Calculated properties

DFT-HSE06 run on HfNiRuSi2 (space group I-4m2), neutral Ru antisite on the Hf site, calculated in a cell of 25 atoms finished: density of states N(E) averaged over approximately E_F ± 0.4 eV = 0.356 states/eV per atom
DFT (LDA) run on B4ScY (space group P6/mmm), Hf at the Y position, 1 out of 9 finished: density of states N(E) averaged over approximately E_F ± 0.4 eV = 0.315 states/eV per atom